DFT results

Formula; Case; Method; Smallest cobalt–carbon internuclear separation (central atom to ligand) [Å]; Longest Co(center)–C(ligand) distance [Å]
gaseous Co(allyl)⁺; doublet, cation of: (allyl)cobalt; ωB97X-D3(BJ); 2.011; 2.076